Calculated properties

1. vacuum-separated HfO₂ (111) slab containing 5 cation layers and constructed from the monoclinic structure (space group P21/c), 2×1 surface cell, no adsorbates: r2SCAN+rVV10 (remark: not checked against measurements; the k-mesh can miss a band edge) ionisation potential averaged over the two faces 7.18 eV, depth of the conduction band minimum below the vacuum level, averaged over both faces 2.63 eV, calculated E_g (counting any surface states) 4.55 eV
2. slab model of the orthorhombic Pca21 ZrO₂ (010) surface (free-standing, 6 cation layers), polar c direction, relaxed lateral lattice parameters, as-cut area basis, both faces bare: r2SCAN+rVV10 (remark: not checked against measurements; the k-mesh can miss a band edge) ionisation potential averaged over the two faces 7.45 eV, depth of the conduction band minimum below the vacuum level, averaged over both faces 3.37 eV, calculated E_g (counting any surface states) 4.08 eV